DFT results

crystal & case & theory & remark & result \\
\hline
O vacancy near the interface of orthorhombic Hf$_{0.5}$Zr$_{0.5}$O$_2$(100) on amorphous Al$_2$O$_3$ & 1.9 Å into the amorphous Al2O3 from interface 2, at a site bonded to 3 Al & hybrid DFT (HSE06) & one site in one model; a metastable level; not converged with the cell's size; this method missed its lab check & transition level above valence band of orthorhombic Hf0.5Zr0.5O2 (+1/0) 3.01 eV; transition level below conduction band of orthorhombic Hf0.5Zr0.5O2 (+1/0) 2.56 eV; transition level above valence band of amorphous Al2O3 (+1/0) 2.60 eV; transition level below conduction band of amorphous Al2O3 (+1/0) 2.84 eV \\
an O vacancy with added F near the interface of orthorhombic Hf0.5Zr0.5O2(100) on amorphous SiO2 & 5.7 Å into the amorphous SiO2 from interface 1 & hybrid DFT (HSE06) & one site in one model; this method missed its lab check & transition level above valence band of orthorhombic Hf0.5Zr0.5O2 (+1/0) 3.97 eV; transition level above valence band of orthorhombic Hf0.5Zr0.5O2 (0/-1) 5.19 eV \\